{"formula": "F5NaZn2", "sg": "Cmcm", "case": "(041) face", "xc": "r2SCAN+rVV10", "surface energy σ [J m-2]": 0.6}
{"formula": "Pt2W", "sg": "Immm", "case": "(015) face", "xc": "r²SCAN", "surface energy σ [J m-2]": 2.6}
{"formula": "Cu2GeHgS2Se2", "sg": "C2", "case": "(100) face", "xc": "r²SCAN", "surface energy σ [J m-2]": 0.3}
{"formula": "Se7Sn5", "sg": "P21/m", "case": "(001) face", "xc": "r²SCAN", "surface energy σ [J m-2]": 0.1}
{"formula": "GdSb2", "sg": "Cmce", "case": "(101) face", "xc": "r2SCAN+rVV10", "surface energy σ [J m-2]": 0.8}
{"formula": "SiTi2", "sg": "I4/mcm", "case": "(110) face", "xc": "LDA", "surface energy σ [J m-2]": 2.8}
{"formula": "Ca3CoMnO6", "sg": "C2/c", "case": "(110) face", "xc": "r2SCAN+U+rVV10", "surface energy σ [J m-2]": 1.6}
{"formula": "AlHfMo", "sg": "Cmcm", "case": "(021) face", "xc": "r²SCAN", "surface energy σ [J m-2]": 2.3}
{"formula": "Mn3O6W", "sg": "R-3", "case": "(01-12) face", "xc": "r2SCAN+U+rVV10", "surface energy σ [J m-2]": 1.1}
{"formula": "AsRhTi", "sg": "Pnma", "case": "(013) face", "xc": "r²SCAN", "surface energy σ [J m-2]": 1.7}
{"formula": "Ag16CrS24Sn7Te8Zn8", "sg": "Cm", "case": "(112) face", "xc": "r2SCAN+rVV10", "remark": "may be polar", "surface energy σ [J m-2]": 0.6}
{"formula": "IrLi2Mg", "sg": "P-43m", "case": "(100) face", "xc": "r²SCAN", "surface energy σ [J m-2]": 1.1}
{"formula": "Ga7LiSr2", "sg": "C222", "case": "(011) face", "xc": "r²SCAN", "surface energy σ [J m-2]": 0.8}
{"formula": "manganese(II) selenite", "sg": "Pnma", "case": "(110) face", "xc": "r2SCAN+rVV10", "surface energy σ [J m-2]": 0.6}
{"formula": "Ge2Ni2Tb", "sg": "I4/mmm", "case": "(105) face, spin polarization neglected", "xc": "r²SCAN", "surface energy σ [J m-2]": 1.4}
{"formula": "As2LiPd2Sr", "sg": "P-3m1", "case": "(11-22) face", "xc": "r²SCAN", "surface energy σ [J m-2]": 0.8}
{"formula": "Sc2Fe3Al", "sg": "P63/mmc", "case": "(20-23) surface", "xc": "r²SCAN", "surface energy σ [J m-2]": 1.9}
{"formula": "Hf2MnSi2", "sg": "P4/mbm", "case": "(111) face", "xc": "r²SCAN", "surface energy σ [J m-2]": 2.1}
{"formula": "CeCuRbTe4", "sg": "P4/nmm", "case": "(113) face", "xc": "r2SCAN+rVV10", "surface energy σ [J m-2]": 0.5}
{"formula": "Al9Ca3Pd2", "sg": "Immm", "case": "(012) face", "xc": "r2SCAN+rVV10", "surface energy σ [J m-2]": 1.2}
{"formula": "Co3Ru4", "sg": "R-3m", "case": "(0001) face", "xc": "r²SCAN", "surface energy σ [J m-2]": 2.5}
{"formula": "zirconium tungstate", "sg": "C2/c", "case": "(001) face", "xc": "r²SCAN", "surface energy σ [J m-2]": 0.7}
{"formula": "alpha-thorium", "case": "(110) face", "xc": "r²SCAN", "surface energy σ [J m-2]": 1.3}
{"formula": "AlNO2Zn2", "sg": "Cmc21", "case": "(130) face", "xc": "r²SCAN", "surface energy σ [J m-2]": 1.5}